We ran r2SCAN meta-GGA on Ru4Zn2Si3 [R-3m] and found that its net moment is 0.0 μB per atom.

When NiFeHfTi2Mo17S39 [P1] is calculated with r2SCAN meta-GGA (remark: the magnetic order is undecided), the net moment is 0.1 μB per atom.

We ran r2SCAN meta-GGA on Dy11Y5O24 [P1] (remark: 4f moments left out) and found that its net moment is 0.0 μB per atom.

When Hf8Cd2Al2N5 [R3m] is calculated with r2SCAN meta-GGA, the net moment is 0.0 μB per atom.

When RhBi4 [Im-3m] is calculated with r2SCAN meta-GGA, the net moment is 0.0 μB per atom.

When KBa2PCl2 [P-3m1] is calculated with r²SCAN+rVV10, the net moment is 0.0 μB per atom.

When CdIn15O24 [P2/c] is calculated with r2SCAN meta-GGA (remark: the magnetic order is undecided), the net moment is 0.0 μB per atom.

When Ta4Fe2Al [P6/mmm] is calculated with r2SCAN meta-GGA, the net moment is 0.5 μB per atom.

When Cs4KBiTaO3 [Cmc2_1] is calculated with r²SCAN+rVV10, the net moment is 0.0 μB per atom.

When ErZn2 [Imma] is calculated with r2SCAN meta-GGA (remark: 4f moments left out), the net moment is 0.0 μB per atom.

When Sn4Ir3O14 [Cmmm] is calculated with r2SCAN meta-GGA (remark: the magnetic order is undecided), the net moment is 0.0 μB per atom.

We ran r2SCAN meta-GGA on La23MoO24(O2)12 [Pm] and found that its net moment is 0.0 μB per atom.